Simulation summary

When the neutral Pt vacancy (V$_{\mathrm{Pt}}$) in hafnium platinum selenide Hf$_{3}$PtSe$_{8}$ [P$\bar{3}$m1] (48-atom cell, from the pure elements) is calculated with rVV10, the formation energy is 3.58 eV.

We ran HSE06 on the neutral Mg vacancy (V$_{\mathrm{Mg}}$) (site 3 of 3) in Sr-Mg-Ga compound SrMg$_{6}$Ga$_{2}$ [P4/mmm] (36-atom cell, from the pure elements) (remark: doubtful: it includes the strain energy of another functional's geometry) and found that its formation energy is 1.28 eV.

When a Zn dopant on a Pd site (Zn$_{\mathrm{Pd}}$) (11-fold site) in palladium gold arsenide Pd$_{5}$AuAs [P4/mmm] (1 in 20) is calculated with r2SCAN, the cell parameter a is 3.975 Å, the lattice parameter c is 7.087 Å, the ⟨d⟩ from the doped site to its 2 NNs is 2.609 Å and the volumetric strain based on volume per atom is 0.206 %.

When a neutral native Co interstitial (Co$_{\mathrm{i}}$) in Mg-Co compound MgCo [Fd$\bar{3}$m] (24-atom cell) is calculated with r2SCAN+rVV10, the average DOS within approximately ±0.4 eV of the Fermi level is 0.783 states/eV per atom, the DOS spin polarization near E$_{F}$ is -54.75 %, the total spin moment m$_{s}$ of the cell is 19.61 μ_B and the largest local spin magnetic moment μ$_{spin}$ is 1.949 μ_B.